Computed values

With DFT-HSE06, we obtain for HNaRb2Te in P4/mmm, #123 a calculated bandgap energy of 1.86 eV.